Comparing methods with experiment: density

### CsTbZnSe3 (Cmcm)
| source | value | notes |
|---|---|---|
| HSE | 5.29 g/cm³ | calculated |
| HSEsol | 5.56 g/cm³ | calculated |
| r²SCAN+rVV10 | 5.54 g/cm³ | calculated |
| measured | 5.493 g/cm³ | orthorhombic, 153 K, X-ray density from lattice parameters |

### β-FeMoO4 (C2/m)
| source | value | notes |
|---|---|---|
| r²SCAN+U | 4.33 g/cm³ | calculated |
| r²SCAN+U+rVV10 | 4.39 g/cm³ | calculated |
| measured | 4.368 g/cm³ | β (MnMoO4 type, monoclinic), X-ray density |

### Cs2Mn(SO4)2·6H2O (P21/c)
| source | value | notes |
|---|---|---|
| r²SCAN+U | 2.78 g/cm³ | calculated |
| measured | 2.763 g/cm³ | Tutton salt, X-ray density |

### cubic CsPbCl3 (Pm-3m)
| source | value | notes |
|---|---|---|
| GGA-PBEsol | 4.192 g/cm³ | calculated |
| GGA-PBE | 3.943 g/cm³ | calculated |
| DFT-LDA | 4.379 g/cm³ | calculated |
| measured | 4.168 g/cm³ | cubic perovskite, 323 K, X-ray density |

### KH3Se2O6 (Pbcn)
| source | value | notes |
|---|---|---|
| r²SCAN+rVV10 | 3.25 g/cm³ | calculated |
| measured | 3.01 g/cm³ | I, 298 K |
| measured | 3.08 g/cm³ | I, 298 K, X-ray |

### UAsS (P4/nmm)
| source | value | notes |
|---|---|---|
| GGA-PBEsol | 10.01 g/cm³ | calculated |
| r²SCAN | 8.91 g/cm³ | calculated |
| GGA-PBE | 9.46 g/cm³ | calculated |
| measured | 9.326 g/cm³ | PbFCl type, X-ray diffraction |

### gamma-CaSO4 (P6422)
| source | value | notes |
|---|---|---|
| GGA-PBE | 2.47 g/cm³ | calculated |
| r²SCAN | 2.55 g/cm³ | calculated |
| measured | 2.57 g/cm³ | anhydrite III, hexagonal |
| measured | 2.61 g/cm³ | soluble anhydrite, 298 K |
| measured | 2.48 g/cm³ | β-CaSO4 III (soluble anhydrite) |
| measured | 2.58 g/cm³ | α-CaSO4 III (soluble anhydrite) |

### AlB2-type LuB2 (P6/mmm)
| source | value | notes |
|---|---|---|
| GGA-PBE | 9.75 g/cm³ | calculated |
| GGA-PBEsol | 9.996 g/cm³ | calculated |
| r²SCAN | 9.79 g/cm³ | calculated |
| measured | 9.656 g/cm³ | X-ray density |
| measured | 9.76 g/cm³ | hexagonal |

### chalcopyrite AgAlS2
| source | value | notes |
|---|---|---|
| GGA-PBEsol | 3.995 g/cm³ | calculated |
| GGA-PBE | 3.82 g/cm³ | calculated |
| r²SCAN | 3.891 g/cm³ | calculated |
| measured | 3.94 g/cm³ | chalcopyrite |
| measured | 3.93 g/cm³ | chalcopyrite, 298 K |

### empressite (AgTe)
| source | value | notes |
|---|---|---|
| GGA-PBE | 7.149 g/cm³ | calculated |
| r²SCAN+rVV10 | 7.55 g/cm³ | calculated |
| measured | 7.51 g/cm³ | empressite, 298 K, specific gravity |
| measured | 7.61 g/cm³ | empressite |
| measured | 7.58 g/cm³ | empressite, from X-ray cell |
| measured | 7.5 g/cm³ | empressite, given as specific gravity |

### CsPrZnTe3 (Cmcm)
| source | value | notes |
|---|---|---|
| r²SCAN+rVV10 | 5.33 g/cm³ | calculated |
| HSE06+D3 | 5.63 g/cm³ | calculated |
| r²SCAN | 5.13 g/cm³ | calculated |
| measured | 5.379 g/cm³ | orthorhombic, 153 K, calculated from X-ray cell |

### B2 ScRu
| source | value | notes |
|---|---|---|
| r²SCAN | 7.45 g/cm³ | calculated |
| GGA-PBE | 7.324 g/cm³ | calculated |
| GGA-PBEsol | 7.62 g/cm³ | calculated |
| measured | 7.4 g/cm³ | B2 |

### monoclinic Cu2GeS3 (Cc)
| source | value | notes |
|---|---|---|
| HSE | 4.39 g/cm³ | calculated |
| GGA-PBEsol | 4.564 g/cm³ | calculated |
| GGA-PBE | 4.335 g/cm³ | calculated |
| measured | 4.36 g/cm³ | - |
| measured | 4.413 g/cm³ | monoclinic, calculated from X-ray cell |

### ScI3 (R-3)
| source | value | notes |
|---|---|---|
| vdW-DF-cx | 4.8 g/cm³ | calculated |
| r²SCAN+D3(BJ) | 4.618 g/cm³ | calculated |
| r²SCAN+D4 | 4.55 g/cm³ | calculated |
| measured | 4.7 g/cm³ | - |
| measured | 4.65 g/cm³ | - |

### ABW-type RbAlSiO4
| source | value | notes |
|---|---|---|
| PBE0 | 3.12 g/cm³ | calculated |
| r²SCAN | 3.16 g/cm³ | calculated |
| r²SCAN+rVV10 | 3.22 g/cm³ | calculated |
| measured | 3.14 g/cm³ | - |

### Na2Ca3Al2F14 (I213)
| source | value | notes |
|---|---|---|
| r²SCAN0 | 3.08 g/cm³ | calculated |
| r²SCAN | 3.04 g/cm³ | calculated |
| r²SCAN+rVV10 | 3.09 g/cm³ | calculated |
| measured | 2.974 g/cm³ | verneite, from unit cell and empirical formula of natural sample, X-ray density |